1. ScLuO₃ [R3c, rhombohedral]: PBEsol (remark: doubtful: it includes the strain energy of another functional's geometry) total-energy difference E − E(ordered R32) -16.03 meV per atom